Calculated properties

PBEsol run on ordered Mg0.25Zn0.75Se0.75Te0.25 (R3m), In(Zn) (site 3 of 3), 1 out of 12 finished: substitutional energy = 1.35 eV
r2SCAN run on NaLiCuF6(11-20) surface (P312), film 7.5 angstroms in thickness finished: ionization energy = 8.19 eV